Computed values

With r2SCAN+rVV10, we obtain for α-PbO2-type TiO2 with 4 Sb for Ti and 1 Ti vacancy in 16 formula units (lowest arrangement found, stress-free, space group C2) (remark: not checked against measurements; the α-PbO2-type cell's phonons weren't tested) a mean bond length of Ti of 1.931 Å, an effective coordination number of Ti of 5.2, a mean bond length of Sb of 1.982 Å and an effective coordination number of Sb of 5.9.
Calculations on an anatase TiO2 supercell of 16 formula units with 1 Gd substituting for Ti and 1 F for O (Pm-symmetry configuration, lowest in energy of those found, stress σ = 0) with r2SCAN+rVV10 (remark: not checked against measurements; functionals give different space groups) yield a mean bond length of Ti of 1.942 Å, a shortest bond of Ti of 1.832 Å, an effective coordination number of Ti of 5.8, a largest displacement of Ti from its ideal site of 0.21 Å, a mean bond length of Gd of 2.218 Å and a shortest bond of Gd of 2.135 Å.
Calculations on TiO2 (anatase, 16 f.u.) with Ti partially replaced by 2 In and 1 Mo (most stable of the configurations tested, unstressed, C2 space group) with r2SCAN+rVV10 (remark: not checked against measurements) yield a mean bond length of Ti of 1.948 Å, an effective coordination number of Ti of 5.9, a mean bond length of In of 2.107 Å, an effective coordination number of In of 5.9, a mean bond length of Mo of 1.884 Å and an effective coordination number of Mo of 5.5.